compound	symmetry	functional	result	lab value
tricesium hexafluoroscandate	No. 225	PBE	mass density 3.96 g/cm³; decomposition energy (negative if stable) 15 meV atom⁻¹; cohesion energy 4.59 eV atom⁻¹	-
NiReSbO6	No. 102	r2SCAN	mass density 7.81 g/cm³; cohesion energy 5.04 eV atom⁻¹; total DOS at the Fermi energy 0.054 per eV per atom	-
Cs3MnBr5	No. 140	r2SCAN+U+rVV10	mass density 4.10 g/cm³; decomposition energy (negative if stable) 13 meV atom⁻¹	density = 3.95 g/cm³ (Cs3CoCl5 type, X-ray density, X-ray powder diffraction)
Cs2HgSbI6	No. 225	r2SCAN	mass density 4.88 g/cm³; decomposition energy (negative if stable) 46 meV atom⁻¹; cohesion energy 2.12 eV atom⁻¹; total DOS at the Fermi energy 0.22 per eV per atom	-
LaAlH6	No. 166	r2SCAN	mass density 3.70 g/cm³; decomposition energy (negative if stable) -52 meV atom⁻¹; cohesion energy 3.12 eV atom⁻¹	-
AgMn2FeO6	No. 12	r2SCAN+U	mass density 4.76 g/cm³	-
CsBiO2	No. 57	r2SCAN+rVV10	mass density 6.50 g/cm³; decomposition energy (negative if stable) 43 meV atom⁻¹; cohesion energy 3.72 eV atom⁻¹	-
K4Zr3Sn2S10	No. 2	r2SCAN+rVV10	mass density 3.39 g/cm³; cohesion energy 4.63 eV atom⁻¹	-